Simulation summary

According to DD-r2SCAN + one-dimensional multiphonon theory with HSE06 coupling, Au on Hf's site in monoclinic HfO2 (space group P21/c) (net spin 1 μB at charge 0 and 0 μB at charge -1) (remark: one charge is never the lowest (negative U); the host also self-traps holes; from an extrapolated curve; such values missed their lab check badly, and real capture can be far faster) has a direct multiphonon hole capture cross-section at 300 K, charge state -1 of 8e-15 cm².

At the r2SCAN + one-dimensional multiphonon theory with HSE06 coupling level, Mo$_{i}$ in hexagonal gallium mononitride (net spin 0 μB at charge +4 and 1 μB at charge +3, in a metastable form at charge +3) (remark: a lower electronic state was found; the repulsion is overstated; such values missed their lab check badly, and real capture can be far faster) shows a direct multiphonon hole capture cross-section at 300 K, charge state +3 of 2.9e-22 cm².

At the r2SCAN + one-dimensional multiphonon theory with HSE06 coupling level, Au$_{i}$ in 4H-carborundum (net spin 1 μB at charge 0 and 0 μB at charge -1, in a metastable form at charge 0) (remark: one charge is never the lowest (negative U); such values missed their lab check badly, and real capture can be far faster) shows a σ$_n$ (direct multiphonon, 300 K, q = 0) of 2.6e-15 cm².

At the HISS + one-dimensional multiphonon theory with HSE06 coupling level, the H$_{i}$-Ag$_{Si}$ complex in diamond cubic elemental silicon (space group Fd$\bar{3}$m) (net spin 2 μB at charge 0 and 1 μB at charge -1) (remark: the spin is unsure; from an extrapolated curve; such values missed their lab check badly, and real capture can be far faster) shows a σ$_n$ (direct multiphonon, 300 K, q = 0) of 6.9e-19 cm².

At the r2SCAN + one-dimensional multiphonon theory with HSE06 coupling level, Al on Zn's site next to a vacancy of O in InGaZnO4 (space group P2/m) (with its cations ordered, on the O site with 3 In + 1 Zn neighbours at a mean 2.12 Å, net spin 1 μB at charge +2 and 0 μB at charge +1, in a metastable form at charge +1) (remark: one charge is never the lowest (negative U); the pair isn't bound at some charges; such values missed their lab check badly, and real capture can be far faster) shows a direct multiphonon hole capture cross-section at 300 K, charge state +1 of 3.3e-21 cm².

According to r2SCAN + one-dimensional multiphonon theory with HSE06 coupling, Nb$_{Si}$ in α-quartz silicon(IV) oxide (net spin 1 μB at charge 0 and 2 μB at charge -1) (remark: from an extrapolated curve; other routes probably dominate; such values missed their lab check badly, and real capture can be far faster) has a σ$_n$ (direct multiphonon, 300 K, q = 0) of 1.3e-19 cm².

According to r2SCAN + one-dimensional multiphonon theory with HSE06 coupling, Ni$_{Al}$ in wurtzite aluminium nitride (space group P6$_3$mc) (net spin 3 μB at charge 0 and 2 μB at charge -1) (remark: other routes probably dominate; such values missed their lab check badly, and real capture can be far faster) has a direct multiphonon hole capture cross-section at 300 K, charge state -1 of 2.8e-21 cm².

At the HSE06 + one-dimensional multiphonon theory level, vanadium (V, which isn't a vacancy) on In's site in bixbyite In2O3 (space group Ia-3) (on the In site with 6 O neighbours at a mean 2.19 Å, net spin 1 μB at charge +1 and 2 μB at charge 0) (remark: the carrier changes its orbital on the way; other routes probably dominate; such values missed their lab check badly, and real capture can be far faster) shows a σ$_n$ (direct multiphonon, 300 K, q = +1) of 5.4e-18 cm², a σ$_n$ (direct multiphonon, 150 K, q = +1) of 1.3e-18 cm², a σ$_n$ (direct multiphonon, 450 K, q = +1) of 1.3e-17 cm², a direct multiphonon rate coefficient for electron capture at T = 300 K into the defect with initial charge q = +1 of 1.3e-10 cm³/s and an E$_σ$ for electron capture near 300 K, initial charge state q = +1 of 0.07 eV.

According to HISS + one-dimensional multiphonon theory with HSE06 coupling, Fe on Si's site in β-Si3N4 (space group P63/m) (net spin 4 μB at charge 0 and 5 μB at charge -1) (remark: the spin is unsure; may be a broken-symmetry spin state; from an extrapolated curve; near or past the s-wave limit, so it only shows fast capture; such values missed their lab check badly, and real capture can be far faster) has a direct multiphonon hole capture cross-section at 300 K, charge state -1 of 7.1e-14 cm².

At the DD-r2SCAN + one-dimensional multiphonon theory with HSE06 coupling level, C$_{O}$ in monoclinic gallium sesquioxide (on the O site with 3 Ga neighbours at a mean 1.91 Å, net spin 0 μB at charge +4 and 1 μB at charge +3, in a metastable form at charge +4) (remark: it has rearranged away from the named sites; one charge is never the lowest (negative U); an unsure charge correction; from an extrapolated curve; near or past the s-wave limit, so it only shows fast capture; such values missed their lab check badly, and real capture can be far faster) shows a σ$_n$ (direct multiphonon, 300 K, q = +4) of 1.8e-15 cm².

At the HISS + one-dimensional multiphonon theory with HSE06 coupling level, Rh$_{Al}$ in sapphire (aluminum(III) oxide) (net spin 1 μB at charge +1 and 0 μB at charge 0) (remark: depends on where the coupling is taken; such values missed their lab check badly, and real capture can be far faster) shows a direct multiphonon hole capture cross-section at 300 K, charge state 0 of 7e-18 cm².